crystal	case	theory	remark	infrared intensity (per cell, field normal to the surface) [km/mol]
α-cristobalite SiO2(101) with 4.9 single silanols per nm²	band of the torsion of OH bonded to Si (mixed with the bend of OH bonded to Si and Ta; torsion of OH bonded to Ta; the lower in wavenumber of 2 such; 2 modes per cell) at the reacting site before the step Ta-O-H* + HfCl4 → Ta-O-HfCl3* + HCl (earlier: TaCl5 binds at O-H and loses Cl as HCl, then H2O replaces the grafted group's Cl with OH, releasing HCl (four times)), 1.6 nm² cell	r2SCAN+rVV10	not checked against measurements; less sure, as it couples to atoms that were held	13